First-principles data

## AuLaTe2 (Pm, no. 6)
r2SCAN+rVV10 results
minimum gold–tellurium bond distance d_min: 2.65 Å
minimum lanthanum–tellurium bond distance d_min: 3.33 Å

## Ag2CoTe6V2 (C2/m, no. 12)
r2SCAN+rVV10 results
minimum cobalt–tellurium bond distance d_min: 2.58 Å
minimum silver–tellurium bond distance d_min: 2.69 Å
minimum vanadium–tellurium bond distance d_min: 2.69 Å